At the SCAN+rVV10 level, TlInS (space group P3m1) shows an enthalpy of mixing ΔH_mix from the P-3m1 end members In2S and Tl2S of -13.73 meV per atom.